First-principles data

Task: estimate the MACE-MPA-0+D3(BJ) (machine-learned potential) result for hexagonal ordered GaTe0.5S0.5 [P6_3mc, #186] (+1.6% (0001) biaxial strain) (remark: without LO-TO splitting).
Answer: highest zone-center phonon 279 cm-1

Task: estimate the SevenNet-l3i5 (machine-learned potential) result for tetragonal SrCa2LaNi [P4/mmm, #123] (-2.25% (100) biaxial strain, out-of-plane dimension fixed) (remark: without LO-TO splitting).
Answer: highest zone-center phonon 212 cm-1

Q: What does GGA-PBEsol give for K2CdSnO4 [I-4] (remark: without LO-TO splitting)?
A: The highest zone-center phonon is 645 cm-1.

Task: estimate the r²SCAN result for cubic Ba6ZrO8 [Fm-3m, #225] (remark: without LO-TO splitting).
Answer: highest zone-center phonon 543 cm-1

Task: estimate the PET-OMAD-S (machine-learned potential) result for tetragonal silver gallium germanium sulfide [I-4, #82] (remark: without LO-TO splitting).
Answer: highest zone-center phonon 379 cm-1

Task: estimate the HSE06 result for rhombohedral Mg3Cu3Ge [R-3m, #166] (remark: without LO-TO splitting).
Answer: highest zone-center phonon 329 cm-1

Task: estimate the r²SCAN result for trigonal Sr3Ag2Mg2P4 [P-3m1, #164] (remark: without LO-TO splitting).
Answer: highest zone-center phonon 345 cm-1

Q: What does optB88-vdW give for orthorhombic Ti3Ru [Immm, #71] (remark: without LO-TO splitting)?
A: The highest zone-center phonon is 275 cm-1.